Calculated properties

According to MACE-MPA-0 (machine-learned potential), Cu2LiNaSe2 (Immm) has an average volume per atom of 25.9 Å^3/atom.